Calculated properties

C16H12O4Sn in P-421c | r2SCAN+rVV10 | atomic volume: 11 Å³ per atom
Bi3Cs2 in Fmmm, No. 69 | r2SCAN+rVV10 | atomic volume: 46 Å³ per atom